First-principles data

When amorphous 71.8TiO₂·28.2Ta₂O₅ is calculated with r²SCAN+rVV10 (remark: a learned potential made the glass), the density is 5.901 g/cm3, the E is 109 GPa, the average cation coordination is 5.69, the average nearest-neighbor bond length is 1.955 Å and the formation energy is -3.16 eV atom⁻¹.

When a-Si0.81La0.14Al0.05OxNy (N/(N+O) = 0.19) is calculated with r²SCAN with HSE06's shift (remark: a learned potential made the glass), the refractive index at a wavelength of 633 nm is 1.700.

We ran r²SCAN+rVV10 on amorphous As30Ge9Se61 (remark: a learned potential made the glass) and found that its density is 4.335 g/cm3, its E is 14.8 GPa, its average atomic coordination is 2.49, its average nearest-neighbor bond length is 2.416 Å and its formation energy is -0.0831 eV atom⁻¹.

When amorphous Si31Sb15Te54 is calculated with r²SCAN with HSE06's shift (remark: a learned potential made the glass; this method failed a lab check: Tauc gap, between like materials), the calculated Tauc-plot optical bandgap is 1.04 eV.

We ran r²SCAN on amorphous 31.8Al₂O₃·48.5SiO₂·19.7La₂O₃ (remark: a learned potential made the glass) and found that its ε(0) is 11.9.

When amorphous 70.3ZnO·9.9In₂O₃·19.8SnO₂ is calculated with r²SCAN with HSE06's shift (remark: a learned potential made the glass), the refractive index at a wavelength of 633 nm is 2.118.

When amorphous 52.7Ta₂O₅·47.3SiO₂ is calculated with r²SCAN (remark: a learned potential made the glass), the ε(0) is 13.0.

We ran r²SCAN with HSE06's shift on a-Ge₄₂Te₂₇Se₃₁ (remark: a learned potential made the glass; this method failed a lab check: Tauc gap, between like materials) and found that its calculated Tauc-plot optical bandgap is 0.744 eV.

We ran r²SCAN with HSE06's shift on amorphous 65SnO₂·22GeO₂·13ZnO (remark: a learned potential made the glass) and found that its calculated Tauc-plot optical bandgap is 2.48 eV and its refractive index at a wavelength of 633 nm is 2.001.

We ran r²SCAN+rVV10 on amorphous Sb35Te54S11 (remark: a learned potential made the glass) and found that its density is 5.635 g/cm3, its E is 21.0 GPa, its average atomic coordination is 2.57, its average nearest-neighbor bond length is 2.826 Å and its formation energy is -0.0257 eV atom⁻¹.

We ran r²SCAN with HSE06's shift on a-Ag₁₈S₈₂ (remark: a learned potential made the glass) and found that its refractive index at a wavelength of 1550 nm is 3.296.

When amorphous 56.4Al₂O₃·25.5Nb₂O₅·18.2HfO₂ is calculated with r²SCAN with HSE06's shift (remark: a learned potential made the glass), the calculated Tauc-plot optical bandgap is 4.48 eV and the refractive index at a wavelength of 633 nm is 1.915.